First-principles data

Task: estimate the r2SCAN+rVV10 with PBEsol's Born charges and ε∞ result for perovskite CaTiO3 with 1 Al for Ti and 1 F for O in 8 formula units (lowest arrangement found, stress-free, space group P1, pseudocubic axes a ≤ b ≤ c, single domain at 0 K and fixed strain) (remark: this method missed its lab check; the cell is polar, so this may be a frozen ferroelectric's response; r2SCAN+rVV10 overestimates undoped CaTiO3's permittivity).
Answer: mean static permittivity 155, static permittivity along a 107, static permittivity along b 165 and static permittivity along c 193

Task: estimate the r2SCAN ΔSCF on r2SCAN+rVV10 geometries result for an O atom (in CH4GaO; bonded to H and Ga, and to Ga of the surface) of the adsorbed product of the step O-GaMe2* + H2O → O-GaMe(OH)* + CH4 (earlier: GaMe3 binds at O-H and loses Me as CH4) on InGaZnO4 (amorphous, 6.9 surface OH per nm²) (θ = 0.86 nm⁻²) (remark: not checked against measurements; one small patch, and a learned potential made the glass; the surface is metastable, as it has a lower form; the product may have lower forms).
Answer: core-level O 1s binding-energy shift (relative to O bonded to 2 H in gaseous H2O) -2.23 eV, initial-state part of the O 1s shift (relative to O bonded to 2 H in gaseous H2O) 0.66 eV and final-state (screening) part of the O 1s shift (relative to O bonded to 2 H in gaseous H2O) -2.89 eV

Task: estimate the r2SCAN+rVV10 result for Ru_ML/Mo(110) (pseudomorphic) (remark: the added element's arrangement is assumed).
Answer: d-band centre of top-layer Ru relative to the Fermi level -1.28 eV

Task: estimate the r2SCAN ΔSCF on r2SCAN+rVV10 geometries result for a surface Ti atom (bonded to 6 Si, and to O of the adsorbate; level with the adsorbate-free surface's top heavy atom) beside adsorbed atomic O on bare C54-phase TiSi2(001) (θ = 0.64 nm⁻²) (remark: its lab check passed, but had no case like this; the thin slab distorts; the surface is metastable, as it has a lower form; its calibration, in a metal, may not carry over).
Answer: core-level Ti 2p3/2 binding energy (from the Fermi level, calibrated to one measured line) 454.11 eV

Q: What does ωB97M-V//ωB97X-D3(BJ) give for the gas-phase DEA reaction MnO2F + e⁻ → MnOF + O⁻ (remark: not checked against measurements; unsure, as CCSD(T) disagrees; a ground state's spin is unsure; spin-contaminated)?
A: The thermochemical threshold energy at 0 K is 1.72 eV.

Q: What does HSE06 give for Se adatom on free-standing monolayer 2H-MoSe2 (remark: the defect holds the carrier little better than the perfect sheet does; such values missed their lab check)?
A: The transition level above valence band (0/-1) is 2.24 eV, the transition level below conduction band (0/-1) is -0.26 eV and the transition level relative to the vacuum level (0/-1) is -3.48 eV.

Task: estimate the transition-state theory on rev-vdW-DF2//r2SCAN+rVV10 (no better than guessing on published processes) result for the initial uptake of MoCl5 after the inhibitor pyridine (100 Pa; a layer with a one-molecule gap in each cell wherever it stays) on bare Mo(110) versus β-Si3N4(0001) with 6.0 OH and 6.0 NH per nm² (precursor gas at 10 Pa) (remark: this method missed its lab check on sticking probabilities; first steps on ideal surfaces, not a film's selectivity; the limits are for a further step that takes 1 s or no time; the slab has a lower form; this approach missed its lab check on selectivity; uptake on Mo(110) may be too high; uptake on hydroxylated Si3N4 may be too high).
Answer: lower limit of log10 of the uptake rate on Mo(110) over that on hydroxylated Si3N4 (550 °C) 2.7 and upper limit of log10 of the uptake rate on Mo(110) over that on hydroxylated Si3N4 (550 °C) 5.7

Q: What does r2SCAN ΔSCF on r2SCAN+rVV10 geometries give for an O atom (in C9H17HfN2O3; bonded to H and O, and to Hf of the surface; donating an H bond to O) of the adsorbed product of the step O-Hf(C5H5)(NMe2)2* + O3 → O-Hf(C5H5)(NMe2)(NMeCH2-OOOH)* (earlier: HfCp(NMe2)3 binds at O-H and loses NMe2 as HNMe2) on OH-terminated m-HfO2(-111) (terminal OH: 2.3 nm⁻², bridging OH: 2.3 nm⁻²) (θ = 0.76 nm⁻²) (remark: its lab check passed, but had no case like this; the product may have lower forms)?
A: The initial-state part of the O 1s shift (relative to the substrate's own line) is 2.28 eV.

Task: estimate the r²SCAN result for an O atom (bonded to 3 In; 3.95 Å from the defect) at an O vacancy holding two H (charge 0; as two H on metals; the missing O was bonded to 4 In; nearest metals In at 1.9 Å, In at 2.2 Å, In at 2.4 Å, In at 2.4 Å and Ga at 3.4 Å) in a-In–Ga–Zn–O with cation ratio In:Ga:Zn = 3:1:2 (remark: such values missed their lab check; a learned potential made the glass).
Answer: quadrupole coupling C_Q of ¹⁷O 5.32 MHz and field-gradient asymmetry η 0.51

Task: estimate the r2SCAN+rVV10//rev-vdW-DF2 result for H2O* + I* -> HI* + OH* on Co (0001) (remark: not checked against measurements).
Answer: reaction energy (each species adsorbed separately) 1.32 eV

Task: estimate the B2GP-PLYP-D3(BJ)//ωB97X-D3(BJ) result for the gas-phase dissociative electron attachment e⁻ + CuH(acac) → CuH⁻ + acac (acac: acetylacetonato) (remark: not checked against measurements).
Answer: thermochemical threshold energy at 0 K 1.76 eV

Task: estimate the rev-vdW-DF2 on r2SCAN+rVV10 geometries result for the reaction Si-CH3 + HBr → Si-Br + CH4 of one molecule with one Si-CH3 bond in organosilica glass (SiCOH) with Si:CH3 = 3:2 (model composition Si27C18O45H54) (mean from a sample of 3 typical bonds) (remark: barely checked against measurements; the glass is a bond-switching model; probably about 0.2 eV too low, to judge by coupled cluster on molecules; at some sites a higher saddle may lie on the way).
Answer: transition-state energy (relative to the free gas and the empty glass) 1.50 eV and activation barrier (from the molecule's lowest state beside the bond) 1.86 eV

Q: What does BEEF-vdW on rescaled rev-vdW-DF2 geometries give for a single Cl-for-Al substitution 2.5 Å under the mixed Al–Sc termination of Al3Sc(111) (remark: the same calculation in rev-vdW-DF2 missed its lab check on pure metals)?
A: The substitution energy (Cl taken from gaseous HCl minus ½ H2, Al returned to solid Al) is 1.46 eV and the segregation energy (from the like site 4.9 Å deep, negative if this site is favored) is -0.37 eV.

Q: What does optB86b-vdW give for monolayer MoSe2 capped with two WSe2 layers in an overall AbA BaB AbA registry (stacking order: bottom → top, anions: uppercase, in-plane lattices: strained to match) (remark: not checked against measurements)?
A: The spacing between the facing atomic planes of layers 1 and 2 (from the bottom) is 3.180 Å and the spacing between the facing atomic planes of layers 2 and 3 (from the bottom) is 3.188 Å.

Task: estimate the rev-vdW-DF2 result for SiCl3N(CH3)2 adsorbed on Si-terminated NiSi2(111) (remark: this method missed its lab check on binding energies).
Answer: harmonic free energy of adsorption at 10 Pa (200 °C) 0.74 eV, harmonic free energy of adsorption at 10 Pa (300 °C) 1.00 eV and harmonic free energy of adsorption at 10 Pa (400 °C) 1.27 eV

Task: estimate the r2SCAN-D4/SMD//B3LYP-D4 with no outer waters result for the aqueous conversion of [GeCl5(H2O)]⁻ (octahedral, singlet) to [GeCl5]⁻ (trigonal bipyramidal, singlet) (balanced by liquid water) (remark: not checked against measurements).
Answer: standard Gibbs energy change at 25 °C -9.8 kJ/mol

Q: What does r²SCAN give for C on O's site in a stack of amorphous Al2O3 between TaN(001) electrodes with 4.8 more O per nm² (2.1 Å from the outermost electrode layer at interface 1, site with 2 Al + 1 Ta nearest neighbours, areal density 8.0×10¹³ cm⁻²) (remark: one site in one model; not checked against measurements)?
A: The formation energy at the electrode's Fermi level (against graphite and O2 molecules) is 6.78 eV.

Q: What does r2SCAN+rVV10 give for t-ZrO2:Al (P42/nmc) with 6.25% Al on the cation sublattice and 1.56% charge-compensating V_O on the O sublattice (lattice-matched to the polar phase's (111) plane under 0% biaxial strain, own minimum-energy orientation, cation disorder from a single Zr30Al2O63 SQS)?
A: The density is 5.877 g/cm³ and the effective polar phonon frequency is 223 cm-1.

Task: estimate the PBEsol on r2SCAN+rVV10 geometries result for a polar o-phase (Pca21) ZrO2 (011) film with 8 layers of metal ions and vacuum on both sides (polarized along c, with OH⁻ and H⁺ bound to the positive and negative surfaces respectively, each at a coverage of 2 per 38 Å²) (remark: not checked against measurements; includes the effect of the field from its faces' net charge; rough, as the bare film leaves this phase).
Answer: energy change from the bare film (per pair of charges put on the faces, taking up H2O, negative if favorable) -0.677 eV

Task: estimate the PBEsol + Boltzmann transport with a constant mean free path result for rhombohedral Rh3La in R-3m, #166 (r2SCAN-relaxed structure) (remark: the same calculation in r2SCAN missed its lab check).
Answer: apparent carrier density from the size of the mean Hall coefficient at 295 K 13.2 ×10²² cm⁻³ and Hall mobility at 295 K per nm of mean free path 0.387 cm²/(V s)

Q: What does optB88-vdW//rev-vdW-DF2 give for the surface reaction AlCl* ⟶ Al* + Cl* on the Al/Co-terminated CoAl(110) slab (remark: this method puts whole depositions too far uphill)?
A: The reaction energy (each species adsorbed separately) is 0.57 eV.

Q: What does transition-state theory on RPBE//r2SCAN+rVV10 give for the etch step CF4(g) → CF3 (on 1 Pd) + F (on 3 Pd) (CF4 breaking its C-F bond) on clean Pd(111) (lateral cell area of 1.05 nm²) (remark: not checked against measurements; its electronic state is in doubt)?
A: The log10 of the rate of crossing the barrier in s⁻¹ (from the gas at 1 Torr, per free site, 25 °C) is -40.8, the log10 of the rate of crossing the barrier in s⁻¹ (from the gas at 1 Torr, per free site, 250 °C) is -21.3 and the log10 of the rate of crossing the barrier in s⁻¹ (from the gas at 1 Torr, per free site, 600 °C) is -10.6.

Q: What does HSE06 on r2SCAN geometries give for a Ga atom (bonded to 5 O; 3.58 Å from the defect) at interstitial H (charge +1; as a hydroxyl; nearest metals In at 2.4 Å, Ga at 2.6 Å, In at 2.7 Å, In at 2.9 Å and Ga at 3.2 Å) in a-In-Ga-O (cation ratio In:Ga = 3:1) (remark: such values missed their lab check; a learned potential made the glass)?
A: The quadrupole coupling C_Q of ⁷¹Ga is 12.2 MHz.

Q: What does r2SCAN molecular dynamics give for the recoil ejection of O from the surface of rearranged form of α-cristobalite SiO2(101) with NH2 (O sitting 2.29 Å below the top atom, 2-fold coordinated to substrate Si, one run after a 12.33 eV kick straight out along the normal, lateral cell area 1.63 nm², 0 K)?
A: The kinetic energy of the O along the normal (at 4.52 fs) is 10.54 eV, the kinetic energy of the O along the normal (at 9.71 fs) is 6.84 eV, the kinetic energy of the O along the normal (at 15.21 fs) is 3.98 eV, the kinetic energy of the O along the normal (at 23.78 fs) is 2.53 eV, the kinetic energy of the O along the normal (at 34.28 fs) is 1.80 eV and the kinetic energy of the O along the normal (at 44.78 fs) is 1.46 eV.

Q: What does HSE06 give for orthorhombic Ni2GeP in Pbcm, #57 (r2SCAN-relaxed structure, c < b < a)?
A: The ballistic conductance per area (across the (001) plane) is 0.782 ×10¹⁵ S/m², the ballistic conductance per area (across the (100) plane) is 0.611 ×10¹⁵ S/m², the ballistic conductance per area (across the (010) plane) is 0.766 ×10¹⁵ S/m², the ballistic conductance per area (across the (110) plane) is 0.709 ×10¹⁵ S/m², the ballistic conductance per area (across the (101) plane) is 0.699 ×10¹⁵ S/m² and the ballistic conductance per area (across the (011) plane) is 0.721 ×10¹⁵ S/m².

Task: estimate the BEEF-vdW on rev-vdW-DF2 geometries result for an ordered monolayer of the carboxylic acid C13H10O2 (R-COOH → RCOO* + H*, R = biphenyl-4-yl, H* on a surface anion) on bare monoclinic WO3(001) (1.84 molecules per nm², 1 per cell) (remark: not checked against measurements; protons moved, so the layer isn't quite the equation's product).
Answer: reaction energy per molecule (from the uncoated surface and the gas, negative if favourable) -1.08 eV

Q: What does HSE06 on r2SCAN geometries give for an extra Li atom in amorphous Y2Si2O7 (charge +1, mean over cells) (remark: not checked against measurements; a learned potential made the glass)?
A: The barrier to migrate 10 Å from its lowest site is 1.48 eV.

Q: What does r2SCAN-D4//ωB97X-D3(BJ) give for the gas-phase dissociation ZnMe(NSi2H6) → Zn(NSi2H6) + CH3 (remark: not checked against measurements)?
A: The bond dissociation energy at 0 K is 3.05 eV.

Task: estimate the optB88-vdW//r2SCAN+rVV10 result for tricarbonyl(trimethylenemethane)ruthenium adsorbed on a full inhibitor layer of 2,2,6,6-tetramethyl-3,5-heptanedione (enol) (bound by Hthd + NH2* → C11H19O2* + NH3; 1.7 per nm²) on amorphous Si3N4 film surface with NH2 and NH site densities of 4.3 and 4.3 nm⁻², respectively (lateral cell area: 1.16 nm²) (remark: not checked against measurements; one patch of a glass that a learned potential made; the slab has a lower form).
Answer: molecular adsorption energy (negative if bound) -0.69 eV

Task: estimate the HSE06 on r2SCAN geometries result for an In atom (bonded to 5 O; to 6 O without the defect; 3.45 Å from the defect) at interstitial H (charge +1; as a hydroxyl; nearest metals Zn at 2.3 Å, Zn at 2.6 Å, In at 2.6 Å, In at 2.6 Å and Ga at 2.8 Å) in a-In–Ga–Zn–O with cation ratio In:Ga:Zn = 5:1:3 (remark: such values missed their lab check, which had only other elements; a learned potential made the glass).
Answer: quadrupole coupling C_Q of ¹¹⁵In 147 MHz

Task: estimate the CCSD(T)//ωB97X-D3(BJ) result for the gas-phase dissociative ionization e⁻ + BMe2Et → BMe2 + C2H5⁺ + 2 e⁻ (remark: not checked against measurements).
Answer: thermochemical threshold energy at 0 K 12.35 eV

Q: What does ωB97M-V//ωB97X-D3(BJ) give for the gas-phase dissociative ionization e⁻ + IrCp(C2H4)(CO) → IrCp(C2H4) + CO⁺ + 2 e⁻ (remark: not checked against measurements)?
A: The thermochemical threshold energy at 0 K is 16.71 eV.